{"compound": "FeNi", "space_group": "#221", "method": "GGA-PBEsol", "electronic density of states near the Fermi level (within about 0.2 eV) [states/eV per atom]": 1.592, "mean Fermi speed [10⁵ m/s]": 2.608, "degree of spin polarisation around EF [%]": -78.36, "largest local magnetic moment (spin contribution) [μ_B]": 2.736, "experiment": "Fe0.5Ni0.5 (alloy, Fm-3m): ordered moment = 2.6 μB (for Fe, neutron diffraction and magnetometry)"}
{"compound": "Cu6TiY2", "space_group": "#191", "method": "r²SCAN+D3(BJ)-ATM+SOC", "remark": "doubtful", "electronic density of states near the Fermi level (within about 0.2 eV) [states/eV per atom]": 0.844}
{"compound": "NiPd4Mg5", "space_group": "#123", "method": "WC", "remark": "doubtful", "electronic density of states near the Fermi level (within about 0.2 eV) [states/eV per atom]": 0.330}
{"compound": "TiPtAg2", "space_group": "P21/m", "method": "r²SCAN", "electronic density of states near the Fermi level (within about 0.2 eV) [states/eV per atom]": 0.478}
{"compound": "Pt2NiAl3", "space_group": "P-4m2", "system": "at 12 GPa", "method": "v2-sregTM", "electronic density of states near the Fermi level (within about 0.2 eV) [states/eV per atom]": 0.468}
{"compound": "V2Ti2Si2C", "space_group": "#8", "system": "under an applied pressure of 6 GPa", "method": "LDA", "electronic density of states near the Fermi level (within about 0.2 eV) [states/eV per atom]": 0.671}
{"compound": "Co6FePd", "space_group": "#65", "method": "r²SCAN", "electronic density of states near the Fermi level (within about 0.2 eV) [states/eV per atom]": 0.755, "degree of spin polarisation around EF [%]": -66.94, "G_VRH [GPa]": 69.11, "polycrystalline Young's modulus (Hill) [GPa]": 185.8, "largest local magnetic moment (spin contribution) [μ_B]": 3.076, "VRH Poisson's ratio": 0.344}
{"compound": "InRh6Ir", "space_group": "#123", "system": "uniaxial strain ∥ [001]: +3%", "method": "rev-vdW-DF2", "electronic density of states near the Fermi level (within about 0.2 eV) [states/eV per atom]": 0.938}
{"compound": "Ir3U", "space_group": "#221", "method": "r²SCAN+SOC", "electronic density of states near the Fermi level (within about 0.2 eV) [states/eV per atom]": 1.194}
{"compound": "Bi2O2Te", "space_group": "I4/mmm", "system": "+2.4% biaxial strain in the (100) plane", "method": "r²SCAN", "electronic density of states near the Fermi level (within about 0.2 eV) [states/eV per atom]": 0.045, "E_strained − E_unstrained [meV per atom]": 8.799, "average in-plane stress (σxx + σyy)/2 (tensile > 0) [GPa]": 2.922}
{"compound": "Sr6In2O", "space_group": "Fm-3m", "system": "+1% uniaxial strain along [111], other dimensions held", "method": "r²SCAN", "electronic density of states near the Fermi level (within about 0.2 eV) [states/eV per atom]": 1.124, "E_strained − E_unstrained [meV per atom]": 0.605, "stress along the uniaxial loading direction (positive for tension) [GPa]": 0.580}
{"compound": "W3Mo2", "space_group": "Fmmm", "system": "-1.5% uniaxial strain along [001]", "method": "LDA", "electronic density of states near the Fermi level (within about 0.2 eV) [states/eV per atom]": 0.529, "stress along the uniaxial loading direction (positive for tension) [GPa]": -5.807}